Computed values

YAG (Y₃Al₅O₁₂) (space group Ia3̄d), P substituting for Al (P_{Al}), on the 24d site with 4 O neighbours at a mean 1.77 Å, with the pure elements as reservoirs by hybrid DFT (HSE06) (remark: not checked against measurements) → defect formation energy with EF halfway between the VBM and CBM 1.73 eV, thermodynamically stable charge state at EF = E_VBM + Eg/2 2 e, defect formation energy ΔHD,q (q = +2, EF = EV) -4.57 eV, defect formation energy ΔHD,q (q = 0, EF = EV) 5.79 eV
substitutional F at the O site in amorphous InGaZnO₄, at an O site originally bonded to Ga at 1.90 Å, Zn at 2.13 Å, In at 2.18 Å, In at 2.25 Å by HSE06 (relaxed in HSE06) (remark: a learned potential made the glass; not checked against measurements; one site in one model) → reaction energy for filling the oxygen vacancy with ½F₂ (charge state 0 → +1, Fermi level at the CBM, negative if favorable) -4.45 eV, reaction energy for filling the oxygen vacancy with ½F₂ (charge state +2 → +1, Fermi level at the CBM, negative if favorable) -4.62 eV